Computed values

* SiB4CP4 (space group R3m), temperature: 300: Boltzmann equation in PET-MAD, on a structure that the potential relaxed and DFT didn't relative weight of the Wigner coherence term in κ_lat at room temperature (BTE with an ML interatomic potential) 0.16 %, Γ_4ph/Γ_total of heat-carrying modes (300 K, BTE, ML potential) 2.1 %, MFP below which phonons contribute 50% of κ_lat at room temperature (ML potential, BTE) 573.6 nm, a-axis lattice thermal conductivity at room temperature (BTE, machine-learned potential) 371.32 W/(m·K), MLIP-based phonon thermal conductivity in the b direction at room temperature from Boltzmann transport theory 371.32 W/(m·K), lattice thermal conductivity along the c axis at room temperature (BTE, MLIP) 305.08 W/(m·K)
* Ra2Ba4Er3Pa3O18 (space group C2/m): r²SCAN (remark: 4f moments left out) magnetization M 0.00 μ_B/atom
* magnesium silver phosphide (MgAgP) (space group F-43m), (331) facet: r²SCAN surface energy γ 0.75 J/m^2
* Ti-Nb compound TiNb5 (space group P-3m1), (10-10) facet: r²SCAN+rVV10 surface energy γ 2.68 J/m^2
* RuSi (space group P-6m2): r²SCAN magnetization M 0.00 μ_B/atom
* Ti-Pd-Pb compound TiPdPb (space group I-4c2): r²SCAN volume 20.0 Å3/atom
* titanium ruthenium oxide (TiRu2O6) (space group P2_12_12), double counting: following, bands: r2scan, kelvin: 600: r²SCAN+DMFT at 600 K, paramagnetic, with an assumed rate for phonons (remark: with mostly assumed scattering) ρ(T = 600 K) calculated within DMFT 271 micro-ohm cm
* cobalt oxide (CoO2) (space group Pnnm): r²SCAN largest atomic magnetic moment 0.55 μB, saturation magnetization 0.46 T, absolute value of the spin polarization at EF 100 %, E(lowest non-FM order) − E(FM) 77 meV per magnetic atom
* CaFe2Co2 (space group I4/mmm), (103) surface: r²SCAN surface energy γ 1.52 J/m^2
* Ta2S (space group P63/mmc): optB86b-vdW density 13.30 g cm⁻³, energy relative to competing phases 66 meV atom⁻¹, DOS at the Fermi level 0.64 per eV per atom
* La3GaO6 (space group Cmc21), (110) surface: r²SCAN surface energy γ 0.87 J/m^2
* InSbO4 (space group P2_1/c), temperature: 300, bands: hse06, carriers: electrons, doping: 19: AMSET (r²SCAN's bands fitted to HSE06's, with spin-orbit coupling) AMSET-predicted Seebeck coefficient α at room temperature for 10¹⁹ cm⁻³ electron doping -115 μV/K, n-type PF_max at room temperature calculated with AMSET 3.5 μW/(cm K²), maximum n-type power factor along the best axis at room temperature (AMSET) 4.0 μW/(cm K²), AMSET peak σS² along the most favourable axis divided by σS² along the least favourable axis at equal n-type doping and 300 K 1.2, maximum n-type thermoelectric figure of merit at room temperature for an assumed κL 0.09
* nickel platinum sulfide (NiPtS2) (space group I4_122), (116) facet, spin polarization neglected: r²SCAN WF 5.31 eV
* rhombohedral GeTe: AMSET without the carriers' screening of phonons (r²SCAN's bands fitted to HSE06's, with spin-orbit coupling) Seebeck coefficient calculated with AMSET at room temperature and a hole concentration of 10¹⁹ cm⁻³ 244 μV/K, polar optical phonon scattering rate of holes in the pure crystal at room temperature 15.1 per ps
* lanthanum aluminum oxide (La3Al4O7) (space group I4/mmm): r²SCAN volume 12.9 Å3/atom
* Sc3AlO (space group Pm-3m), (111) surface: r²SCAN+rVV10 surface energy γ 1.62 J/m^2